DFT results

With RPBE//rev-vdW-DF2, we obtain for I2 on the Si-terminated (111) surface of NiSi$_2$ (remark: the same calculation in rev-vdW-DF2 missed its lab check) an adsorption energy (negative if bound) of -0.45 eV and a formation energy (against HI(g) and H2(g)) of -0.37 eV.